Computed values

TiSi$_2$O$_6$ (C2/c, No. 15)
functional: r2SCAN meta-GGA
bulk modulus B: 114 GPa

BaCu (R-3m)
functional: r²SCAN+rVV10
NN Cu–Cu separation: 2.55 angstrom
minimum barium–copper bond distance d$_{min}$: 3.28 angstrom